Computed values

Formula; System; Functional; Restoring force on the departing fragment at 11.8 fs [eV/Å]; Restoring force on the departing fragment at 22.3 fs [eV/Å]; Restoring force on the departing fragment at 34.3 fs [eV/Å]; Restoring force on the departing fragment at 49.3 fs [eV/Å]; Restoring force on the departing fragment at 67.3 fs [eV/Å]; Restoring force on the departing fragment at 94.3 fs [eV/Å]
hydroxylated monoclinic HfO2(-111), with 2.3 terminal OH and 2.3 bridging OH per nm², then modified (OH replaced by Br: 0.8 per nm²); recoil ejection of Hf from the surface, kick along the outward normal to the Hf atom, which has 6 Hf-O and 1 Hf-Br bonds to the surface and lies 2.12 Å below the highest atom, 1.31 nm² cell at 0 K, one trajectory after a recoil of 22.12 eV, the departing fragment being the kicked atoms with any ligands that hung on them, less any that have broken away; r2SCAN molecular dynamics; 6.32; 7.48; 7.69; 8.12; 7.49; 5.42